With r2SCAN meta-GGA, we obtain for CaZn6Al (P4/mmm, No. 123) a plasma frequency ωp of 6.88 eV, a root mean square (RMS) electron velocity on the Fermi surface of 9.72 ×10⁵ m/s, a bulk resistivity × electron mean free path of 10.4 ×10⁻¹⁶ Ω m², a lowest plasma frequency ωp of 5.81 eV, a max. plasma freq. of 7.36 eV and an electrical resistivity times electron mean free path (ρ·λ) for transport along the best axis of 8.95 ×10⁻¹⁶ Ω m².